BaLaCuRuO<sub>6</sub> in I-4 by r²SCAN+U -> EFG tensor eigenvalue V<sub>zz</sub> for Ru -4.97 ×10²¹ V/m², η of the EFG at Ru 0.00, Ru NQCC (absolute value) 55.2 MHz, maximum ruthenium nuclear quadrupole resonance (NQR) frequency 16.6 MHz
NiScInTe3 in Cmcm by r²SCAN+rVV10 -> density of states at the Fermi level 0.45 per eV per atom
PtCrRhO6 in P-31c by r²SCAN -> compression modulus 240 GPa
C<sub>9</sub>H<sub>8</sub>N<sub>2</sub>S<sub>5</sub> in P-1 by r²SCAN+rVV10 -> valence-band separation E<sub>v1</sub> − E<sub>v2</sub> 0.03 eV
Mg<sub>4</sub>Cu<sub>2</sub>Zn<sub>3</sub> in C2/m by r²SCAN -> elastic tensor component C<sub>11</sub> 91.2 GPa, elastic tensor component C<sub>12</sub> 52.4 GPa, elastic tensor component C<sub>13</sub> 40.4 GPa, elastic tensor component C<sub>22</sub> 131 GPa, elastic tensor component C<sub>23</sub> 43.3 GPa, elastic tensor component C<sub>33</sub> 103 GPa
Li3Pa2USe6 in No. 12 by r²SCAN -> net magnetization 0.00 Bohr magnetons per atom
PbGaIO<sub>6</sub> in P312 by HSE06 -> calculated minimum direct band gap 3.52 eV, calculated E<sub>g</sub>^SOC 3.03 eV, calculated spin-orbit-corrected direct band-gap energy 3.34 eV
KSrScCl6 in P-31c by r²SCAN+rVV10 -> EFG tensor eigenvalue V<sub>zz</sub> for Cl 4.88 ×10²¹ V/m², η of the EFG at Cl 0.66, Cl NQCC (absolute value) 9.64 MHz, maximum chlorine nuclear quadrupole resonance (NQR) frequency 5.16 MHz